Calculated properties

DFT (LDA) predicts that Ga substituting for Si in 3R-CaSi2 (space group R-3m) (under -1.2% of biaxial strain in the (0001) plane, 1 in 32) (remark: doubtful: it includes the strain energy of another functional's geometry) has a substitution energy of 0.20 eV.